## C in place of one Al atom 2.9 Å below the Al-terminated NiAl(100) surface
rev-vdW-DF2 results
remark: this method missed its lab check on pure metals; the clean slab may be magnetic; metastable, as a structure with a displaced host atom lies lower
substitution energy of C for Al (C referenced to gas-phase CH<sub>4</sub> minus 2 H<sub>2</sub>, Al to solid Al): 4.76 eV

## product complex of the gas-phase ligand exchange Rh(acac)(cod) + Al(CH3)2Cl → Rh(cod)Cl + Al(acac)(CH3)2, singlet; acac: acetylacetonate, cod: 1,5-cyclooctadiene
PBE0-D3(BJ)//ωB97X-D3(BJ) results
remark: not checked against measurements
enthalpy at 298 K with respect to the infinitely separated reactants: -150.5 kJ mol⁻¹

## clean (101)-oriented anatase-type TiO<sub>2</sub> surface, surface Ti atom (bonded to 5 O, and to Cl of the adsorbate; 0.7 Å below the adsorbate-free surface's top heavy atom) beside reacted SiH2Cl2 (split into ClH2Si (on O and Ti) and Cl (on Ti)), coverage = 0.86/nm2
PBEsol ΔSCF on r²SCAN+rVV10 geometries results
remark: its lab check passed, but had no case like this; other products may be lower; less sure, as electrons probably drifted into a level that the hole pulls down; less sure for a transition metal in a compound
Ti 2p3/2 binding energy shift relative to the substrate peak: 0.11 eV

## 4H-SiC (space group P63mc), As on Si's site next to F on C's site, 4H polytype, charge 0, on the Si site with 4 C at 1.89 to 1.90 Å and the C site with 4 Si at 1.89 Å, atom: C with 3 Si at 1.86 to 1.90 Å and 1 As at 2.00 Å, 2.0 Å from the defect
r²SCAN ΔSCF results
remark: such values missed their lab check
C 1s binding energy shift with respect to the corresponding site in the pristine bulk: 0.22 eV
ΔE<sub>B</sub>(C 1s) relative to the perfect-crystal C site average: 0.24 eV
C 1s initial-state CLS vs. the equivalent site in defect-free bulk: 0.49 eV
final-state relaxation contribution to the C 1s BE shift from the perfect-lattice value at the same site: -0.27 eV

## gaseous VO(CH3O)Cl2
ωB97X-D3(BJ) results
magnitude of the dipole moment: 3.56 D

## the aqueous cleavage of the Ga-O bond of GaCl2(H2O)-OGa(OH)2(H2O) (a cluster model of Ga2O3) by H3PO4, 3 further explicit waters, etchant at 1 mol/L, a path on which the metal first binds the new group
ωB97M-V/C-PCM//B3LYP-D4 results
remark: this method missed its lab check; the change with temperature is unreliable; a structure keeps a stray imaginary mode; the metal has fewer neighbors than in many solids, so may react far more easily than its film; the metal may hold too few waters; ωB97M-V's barriers on metals are below measured ones; forms with a further bridge, which can be much lower, were left out
log10 of the per-bond transition state theory rate in s⁻¹ at 80 °C in 1 M etchant: 8.2
log10 of the per-bond transition state theory rate in s⁻¹ at 160 °C in 1 M etchant: 9.0

## (100)-oriented TiN with 22.4 × 10¹⁴ hydrogen atoms/cm² added to its bare surface, recoil ejection of NH3 from the surface, surface-normal impulse toward the vacuum on all of NH<sub>3</sub>, linked to the slab by 1 N–Ti bond, its N located 0.64 Å below the uppermost atom, 0.71 nm² cell at 0 K
PBEsol on r²SCAN geometries results
remark: not checked against measurements
ΔE for removal of neutral NH<sub>3</sub> to infinity (all atoms frozen): 1.27 eV

## wurtzite AlN (space group P63mc), Ge on Al's site next to O on N's site, charge -1, spin 1/2, about C1 symmetry, nucleus: Ge with 2 N at 1.98 to 2.02 Å, part of the defect and with the most spin
r²SCAN on HSE06 geometries results
remark: this charge is never the stable one
nuclear quadrupole coupling constant C<sub>Q</sub> of ⁷³Ge: -46.8 MHz
N↑ − N↓ in the atom's Voronoi cell: 0.332 electrons

## gaseous Hf(C5H15N2Si)3Cl (C5H15N2Si has SMILES CN(C)[N-][Si](C)(C)C), from the crystal with space group P21/c, 4 formula units per primitive cell, hypothetical packing copied from the Zr analogue
rev-vdW-DF2 results
dipole moment magnitude: 6.93 D
Hf-Cl bond length (avg.): 2.439 angstrom
Hf-N bond length (avg.): 2.194 angstrom

## gas-phase dissociative ionization e⁻ + PMe2(SiMe3) → PMe2⁺ + SiMe3 + 2 e⁻
r²SCAN-D4//ωB97X-D3(BJ) results
remark: not checked against measurements
thermodynamic threshold energy at 0 K: 10.86 eV

## amorphous SiO<sub>2</sub> with a surface concentration of 1.4 free –OH sites/nm², etch step (*O)3SiF + HF(g) + NH3(g) → (*O)2SiF2 + *OH + NH3(g) (HF breaking the Si-O back bond, with NH3 as the proton's relay), Si site, starting coordination 1 F (1.58 Å) + 3 O (1.62, 1.64, 1.66 Å), rupture of the 1.66 Å bond, lateral cell area 1.45 nm²
RPBE//r²SCAN+rVV10 results
remark: r2SCAN+rVV10 missed its lab check on barriers; a barrierless path may exist; a higher saddle may lie on the way; one patch of a glass that a learned potential made; one site of one small amorphous model; other bonds change too; the saddle covers only a later part of the step; the surface is metastable, as it has a lower form
overall energy barrier (largest increase from any state to a subsequent one, including desorption): 0.25 eV

## gas-phase dissociative electron attachment e⁻ + TaCl4(hfac) → TaCl4⁻ + hfac, hfac: hexafluoroacetylacetonato
r²SCAN-D4//ωB97X-D3(BJ) results
remark: not checked against measurements; a ground state's spin is unsure
thermodynamic threshold energy at 0 K: 2.61 eV

## HfZrO<sub>4</sub> (hafnium zirconium oxide) (space group Cmmm), Re dopant on a Hf site (Re<sub>Hf</sub>), each chemical potential set to the energy per atom of the pure element
r²SCAN with HSE06 band edges results
remark: not checked against measurements
formation energy with the Fermi level at midgap: 7.20 eV
stable charge state q at midgap E<sub>F</sub>: 0.00 e

## α-In<sub>2</sub>Se<sub>3</sub>-type monolayer of In<sub>2</sub>SSe<sub>2</sub> (S-In-Se-In-Se from the bottom), relative to the polar form with its fourfold metal at the bottom, AbCaB form (both metals sixfold, middle anion centred), on the polar lattice
HSE06 on r²SCAN+rVV10 geometries results
remark: not checked against measurements; rough at this method's coarser settings
ΔE relative to the polar phase: 131.92 meV per 5-atom cell

## W<sub>2</sub>N (tungsten nitride) (space group I4<sub>1</sub>/amd), Cr interstitial migration
DFT (r2SCAN) results
remark: not checked against measurements; the host's order may not be its lowest; the ideal crystal is unstable in this method
activation energy for migration in three dimensions: 1.17 eV
highest saddle-point energy along the Cr diffusion path relative to bulk Cr: 6.65 eV

## Mo (space group Im-3m), ordered alloy with Ta substituting for 1 of 16 Mo atoms, charge-neutral Mo<sub>15</sub>Ta cell with Pm-3m symmetry, uniaxial tensile loading along [100], all other stress components relaxed to zero
DFT (r2SCAN) results
true tensile stress at 13.4% strain: 31.2 GPa
true tensile stress at 15% strain: 30.8 GPa
true tensile stress at 17.5% strain: 29.4 GPa